Calculated properties

As measured, bulk TiGe2 (Fddd) has a band gap of 0 eV (metallic, no gap). At the PBEsol level, the (010) face of titanium digermanide in Immm (3.5 Å slab) shows a calculated band gap of 0.0 eV. According to PBEsol, a (100) film of IrCo2Ni (about 10 Å thick ({100} on the underlying tetragonal axes), with Pt for the outermost Co) has a calculated band gap of 0.0 eV. At the r2SCAN level, Sn6MgZnO8 in P1 shows a calculated band gap of 1.4 eV. According to PBE0@PBE, the (001) face of ordered Mg0.6Zn0.4O in Immm (15.1 Å slab) has a calculated band gap of 3.6 eV.